Simulation summary

AlGa₃In₈As₁₂ (I-4), (100) facet by DFT-r2SCAN → surface energy 0.86 J/m^2
Al₂Ir (Fm-3m), (111) facet by DFT-r2SCAN → surface energy 1.36 J/m^2
Pd₃Ni (P4/mmm), (101) facet by DFT-r2SCAN → surface energy 1.75 J/m^2
Ca₃Li₄Si₂N₆ (C2/m) by r²SCAN+rVV10 → volume per atom 11.1 Å³/atom